Computed values

| compound | space group | case | theory | result |
|---|---|---|---|---|
| ordered Hf₀.₅Zr₀.₅Se₂ | P2₁/m, #11 | -1% uniaxial strain along [100] | SevenNet-l3i5 (machine-learned potential) | mean atomic volume 23.3 Å3/atom |
| Ti₃Ni₁₂Al | P6̄m2, #187 | - | DFT-PBE | net spin moment 0.00 μB/atom |